Compound & Symmetry & Case & Theory & Remark & Result & experimental value \\
\hline
MgSe & No. 160 & - & DFT (PBEsol) & without LO-TO splitting & highest zone-center phonon frequency 316 cm⁻¹ & - \\
MnGaGe & P4/nmm & -2.4% biaxial strain in the (100) plane & rVV10 & - & density of states within about 0.2 eV of the Fermi level 0.589 states/eV per atom; spin polarisation near the Fermi level -41.46 %; largest spin moment on one atom 1.824 μB & unstrained MnGaGe (Cu2Sb type, P4/nmm): ordered moment 1.66 μB (for Mn, M(I) site) \\
ScRuNiIn & No. 216 & - & r2SCAN meta-GGA & without LO-TO splitting & highest zone-center phonon frequency 241 cm⁻¹ & - \\
Al$_{2}$Ga$_{2}$NAs$_{3}$ & No. 8 & - & PET-OMAD-S (machine-learned potential) & without LO-TO splitting & highest zone-center phonon frequency 515 cm⁻¹ & - \\